Compound & Space group & Functional & Average volume per atom [A^3/atom] \\
\hline
InGa$_{2}$P$_{2}$Sb & Imm2 & DFT (PBEsol) & 24 \\
BaTiP2 & Cmcm & AM05 & 24 \\